Computed values

Si at the grain boundary of a Σ7 (321)[-111] symmetric tilt bicrystal of fcc Rh, 1.23 solute atoms per nm² / DFT (PBEsol) (remark: the same calculation in r2SCAN missed its lab check) / minimum segregation energy over all sites, relative to the most stable bulk Rh site (negative if bound) -0.90 eV